First-principles data

crystal & symmetry & functional & result \\
\hline
Ba$_{2}$MnSnO$_{6}$ & Fm$\bar{3}$m & r2SCAN+U & calculated lowest direct bandgap 0.72 eV; calculated band gap in the presence of spin-orbit coupling 0.63 eV \\
ferrous orthosilicate & Pnma & HSE & calculated lowest direct bandgap 3.19 eV \\
potassium tetrahydroborate & P4$_{2}$/nmc & GW (G0W0 from r2SCAN) & calculated lowest direct bandgap 9.76 eV; QP renormalization factor Z$_{VBM}$ 0.82; Z factor at the conduction band edge 0.87 \\
Tl2MgPu3O12 & C2/m & HSE & calculated lowest direct bandgap 2.58 eV \\
BaPdO$_{3}$ & C2/m & HSE & calculated lowest direct bandgap 3.43 eV; calculated band gap in the presence of spin-orbit coupling 3.20 eV \\
GdGePO & R$\bar{3}$m & HSE & calculated lowest direct bandgap 0.71 eV \\
PdMo(NH$_{3}$)$_{4}$O$_{4}$ & I4$_{1}$/amd & HSE & calculated lowest direct bandgap 5.08 eV; calculated band gap in the presence of spin-orbit coupling 5.01 eV \\
K2NaCo(CN)6 & P21/c & HSE & calculated lowest direct bandgap 6.86 eV; calculated band gap in the presence of spin-orbit coupling 6.85 eV \\
TlPb$_{2}$InCl$_{8}$ & P2/m & HSE & calculated lowest direct bandgap 3.41 eV; calculated band gap in the presence of spin-orbit coupling 3.03 eV; calculated lowest direct bandgap including spin-orbit interaction 3.24 eV \\
MnAmTeO$_{6}$ & C2/c & HSE & calculated lowest direct bandgap 2.52 eV \\
TlMg(SO4)2 & R-3 & HSE & calculated lowest direct bandgap 1.00 eV; calculated band gap in the presence of spin-orbit coupling 0.86 eV \\
Ag$_{3}$Fe$_{2}$Br$_{8}$ & C2/m & HSE & calculated lowest direct bandgap 1.31 eV \\